Simulation summary

When the In₀.₄₃₇₅Ga₀.₅₆₂₅As₀.₆₂₅Sb₀.₃₇₅/In₀.₁₈₇₅Al₀.₈₁₂₅As₀.₅₆₂₅Sb₀.₄₃₇₅ heterojunction, coherently strained to (001)-oriented InP is calculated with HSE06 with spin–orbit coupling, the conduction-band offset (In₀.₁₈₇₅Al₀.₈₁₂₅As₀.₅₆₂₅Sb₀.₄₃₇₅ minus In₀.₄₃₇₅Ga₀.₅₆₂₅As₀.₆₂₅Sb₀.₃₇₅) is 0.737 eV, the valence-band offset (In₀.₄₃₇₅Ga₀.₅₆₂₅As₀.₆₂₅Sb₀.₃₇₅ minus In₀.₁₈₇₅Al₀.₈₁₂₅As₀.₅₆₂₅Sb₀.₄₃₇₅) is 0.409 eV, the calculated energy gap of In₀.₄₃₇₅Ga₀.₅₆₂₅As₀.₆₂₅Sb₀.₃₇₅ is 0.404 eV and the calculated energy gap of In₀.₁₈₇₅Al₀.₈₁₂₅As₀.₅₆₂₅Sb₀.₄₃₇₅ is 1.55 eV.
We ran HSE06 with spin–orbit coupling on the InGaN (18.75% In)/GaN heterojunction, coherently strained to (101̄0)-oriented In₀.₁₈₇₅Ga₀.₈₁₂₅N and found that its conduction-band offset (GaN minus In₀.₁₈₇₅Ga₀.₈₁₂₅N) is 0.385 eV, its calculated energy gap of In₀.₁₈₇₅Ga₀.₈₁₂₅N is 2.40 eV and its calculated energy gap of GaN is 2.86 eV.
We ran HSE06 with spin–orbit coupling on In0.4375Ga0.5625As0.3125P0.6875/In0.125Al0.875As on In0.375Al0.625As(110) and found that its conduction-band offset (In₀.₁₂₅Al₀.₈₇₅As minus In₀.₄₃₇₅Ga₀.₅₆₂₅As₀.₃₁₂₅P₀.₆₈₇₅) is 0.532 eV, its valence-band offset (In₀.₄₃₇₅Ga₀.₅₆₂₅As₀.₃₁₂₅P₀.₆₈₇₅ minus In₀.₁₂₅Al₀.₈₇₅As) is 0.204 eV, its calculated energy gap of In₀.₄₃₇₅Ga₀.₅₆₂₅As₀.₃₁₂₅P₀.₆₈₇₅ is 1.16 eV and its calculated energy gap of In₀.₁₂₅Al₀.₈₇₅As is 1.89 eV.
We ran HSE06 with spin–orbit coupling on the Ge/SiGe (87.5% Ge) heterojunction, coherently strained to (110)-oriented Ge and found that its conduction-band offset (Si₀.₁₂₅Ge₀.₈₇₅ minus Ge) is -0.0379 eV, its valence-band offset (Ge minus Si₀.₁₂₅Ge₀.₈₇₅) is 0.0886 eV, its calculated energy gap of Ge is 0.716 eV and its calculated energy gap of Si₀.₁₂₅Ge₀.₈₇₅ is 0.767 eV.
When the InP/AlPSb (62.5% Sb) heterojunction, coherently strained to (001)-oriented InP is calculated with HSE06 with spin–orbit coupling, the conduction-band offset (AlP₀.₃₇₅Sb₀.₆₂₅ minus InP) is 0.484 eV, the valence-band offset (InP minus AlP₀.₃₇₅Sb₀.₆₂₅) is -0.485 eV, the calculated energy gap of InP is 1.38 eV and the calculated energy gap of AlP₀.₃₇₅Sb₀.₆₂₅ is 1.38 eV.
We ran HSE06 with spin–orbit coupling on Ge0.875Sn0.125/Si0.03125Ge0.84375Sn0.125 on Ge(001) and found that its conduction-band offset (Si₀.₀₃₁₂₅Ge₀.₈₄₃₇₅Sn₀.₁₂₅ minus Ge₀.₈₇₅Sn₀.₁₂₅) is 0.0290 eV, its valence-band offset (Ge₀.₈₇₅Sn₀.₁₂₅ minus Si₀.₀₃₁₂₅Ge₀.₈₄₃₇₅Sn₀.₁₂₅) is 0.0240 eV and its calculated energy gap of Si₀.₀₃₁₂₅Ge₀.₈₄₃₇₅Sn₀.₁₂₅ is 0.436 eV.
We ran HSE06 with spin–orbit coupling on the MgZnO (12.5% Mg)/CdZnO (25% Cd) heterojunction, coherently strained to (101̄0)-oriented Mg₀.₁₂₅Zn₀.₈₇₅O and found that its conduction-band offset (Cd₀.₂₅Zn₀.₇₅O minus Mg₀.₁₂₅Zn₀.₈₇₅O) is -0.653 eV, its calculated energy gap of Mg₀.₁₂₅Zn₀.₈₇₅O is 2.74 eV and its calculated energy gap of Cd₀.₂₅Zn₀.₇₅O is 1.92 eV.
When β-In0.25Ga1.75O3/β-Al0.25Ga1.75O3 on β-Al0.25Ga1.75O3(−201) is calculated with a dielectric-dependent hybrid with spin–orbit coupling, the conduction-band offset (β-Al₀.₂₅Ga₁.₇₅O₃ minus β-In₀.₂₅Ga₁.₇₅O₃) is 0.245 eV, the calculated energy gap of β-In₀.₂₅Ga₁.₇₅O₃ is 4.90 eV and the calculated energy gap of β-Al₀.₂₅Ga₁.₇₅O₃ is 5.31 eV.
When the K₀.₅Ag₀.₅TaO₃/KTaO₃ heterojunction, coherently strained to (001)-oriented K₀.₅Ag₀.₅TaO₃ is calculated with a dielectric-dependent hybrid with spin–orbit coupling (remark: this method failed a lab check: barrier for electrons), the conduction-band offset (KTaO₃ minus K₀.₅Ag₀.₅TaO₃) is -0.0827 eV.
We ran HSE06 with spin–orbit coupling on In0.875Ga0.125Sb/In0.875Al0.125Sb on In0.875Ga0.125Sb(001) and found that its conduction-band offset (In₀.₈₇₅Al₀.₁₂₅Sb minus In₀.₈₇₅Ga₀.₁₂₅Sb) is 0.200 eV, its valence-band offset (In₀.₈₇₅Ga₀.₁₂₅Sb minus In₀.₈₇₅Al₀.₁₂₅Sb) is 0.0527 eV, its calculated energy gap of In₀.₈₇₅Ga₀.₁₂₅Sb is 0.0514 eV and its calculated energy gap of In₀.₈₇₅Al₀.₁₂₅Sb is 0.304 eV.
When the ZnSTe (37.5% Te)/Hg₀.₀₆₂₅Zn₀.₉₃₇₅Se₀.₉₃₇₅Te₀.₀₆₂₅ heterojunction, coherently strained to (110)-oriented ZnSe is calculated with HSE06 with spin–orbit coupling, the conduction-band offset (Hg₀.₀₆₂₅Zn₀.₉₃₇₅Se₀.₉₃₇₅Te₀.₀₆₂₅ minus ZnS₀.₆₂₅Te₀.₃₇₅) is -0.224 eV, the valence-band offset (ZnS₀.₆₂₅Te₀.₃₇₅ minus Hg₀.₀₆₂₅Zn₀.₉₃₇₅Se₀.₉₃₇₅Te₀.₀₆₂₅) is 0.194 eV, the calculated energy gap of ZnS₀.₆₂₅Te₀.₃₇₅ is 2.00 eV and the calculated energy gap of Hg₀.₀₆₂₅Zn₀.₉₃₇₅Se₀.₉₃₇₅Te₀.₀₆₂₅ is 1.97 eV.
When the SiSn (6.25% Sn)/SiGe (68.75% Ge) heterojunction, coherently strained to (001)-oriented Si₀.₅Ge₀.₅ is calculated with HSE06 with spin–orbit coupling, the conduction-band offset (Si₀.₃₁₂₅Ge₀.₆₈₇₅ minus Si₀.₉₃₇₅Sn₀.₀₆₂₅) is 0.421 eV, the valence-band offset (Si₀.₉₃₇₅Sn₀.₀₆₂₅ minus Si₀.₃₁₂₅Ge₀.₆₈₇₅) is -0.388 eV, the calculated energy gap of Si₀.₉₃₇₅Sn₀.₀₆₂₅ is 0.859 eV and the calculated energy gap of Si₀.₃₁₂₅Ge₀.₆₈₇₅ is 0.892 eV.
When Hg0.3125Mg0.6875Se/Zn0.4375Mg0.5625Se on InP(110) is calculated with HSE06 with spin–orbit coupling, the conduction-band offset (Zn₀.₄₃₇₅Mg₀.₅₆₂₅Se minus Hg₀.₃₁₂₅Mg₀.₆₈₇₅Se) is 0.628 eV, the valence-band offset (Hg₀.₃₁₂₅Mg₀.₆₈₇₅Se minus Zn₀.₄₃₇₅Mg₀.₅₆₂₅Se) is 0.261 eV, the calculated energy gap of Hg₀.₃₁₂₅Mg₀.₆₈₇₅Se is 1.90 eV and the calculated energy gap of Zn₀.₄₃₇₅Mg₀.₅₆₂₅Se is 2.79 eV.
We ran HSE06 with spin–orbit coupling on the In₀.₁₂₅Al₀.₇₅Ga₀.₁₂₅As/InAlP (50% In) heterojunction, coherently strained to (001)-oriented GaAs and found that its conduction-band offset (In₀.₅Al₀.₅P minus In₀.₁₂₅Al₀.₇₅Ga₀.₁₂₅As) is -0.0865 eV, its valence-band offset (In₀.₁₂₅Al₀.₇₅Ga₀.₁₂₅As minus In₀.₅Al₀.₅P) is 0.419 eV, its calculated energy gap of In₀.₁₂₅Al₀.₇₅Ga₀.₁₂₅As is 1.87 eV and its calculated energy gap of In₀.₅Al₀.₅P is 2.20 eV.
We ran HSE06 with spin–orbit coupling on the In₀.₃₇₅Al₀.₁₈₇₅Ga₀.₄₃₇₅As/GaAsSb (50% Sb) heterojunction, coherently strained to (001)-oriented InP and found that its conduction-band offset (GaAs₀.₅Sb₀.₅ minus In₀.₃₇₅Al₀.₁₈₇₅Ga₀.₄₃₇₅As) is 0.239 eV, its valence-band offset (In₀.₃₇₅Al₀.₁₈₇₅Ga₀.₄₃₇₅As minus GaAs₀.₅Sb₀.₅) is -0.424 eV, its calculated energy gap of In₀.₃₇₅Al₀.₁₈₇₅Ga₀.₄₃₇₅As is 0.926 eV and its calculated energy gap of GaAs₀.₅Sb₀.₅ is 0.741 eV.
We ran a dielectric-dependent hybrid with spin–orbit coupling on the PbHfO₃/KTa₀.₂₅Nb₀.₇₅O₃ heterojunction, coherently strained to (001)-oriented PbHfO₃ (remark: this method failed a lab check: barrier for electrons) and found that its conduction-band offset (KTa₀.₂₅Nb₀.₇₅O₃ minus PbHfO₃) is -1.12 eV.